DFT results

Calculations on a 2-atom Zn cluster on hydroxylated monoclinic HfO2(-111), with 2.3 terminal OH and 2.3 bridging OH per nm² (lowest heaped or upright form) with r²SCAN+rVV10 (remark: the heaped form may be barely stable, or a saddle) yield a smallest Zn-Zn separation within the cluster of 2.74 Å, a minimum distance to surface O atoms of 2.93 Å, an overall charge state of the cluster from Bader charge analysis of 0.12 e, a sum of the Hirshfeld spin moments of the cluster atoms of 0.0 μ_B and an adhesion energy from a single-point free-cluster reference at the supported geometry (positive if bound) of 0.49 eV.
With optB88-vdW//rev-vdW-DF2, we obtain for SiH3N(CH3)2 adsorbed on Si-terminated Mo3Si(110) precovered with 8.9 Si per nm² (1.35 nm² cell) (remark: the same calculation in rev-vdW-DF2 missed its lab check on clean surfaces) an adsorption energy E$_{ads}$ (negative = bound) of -0.93 eV.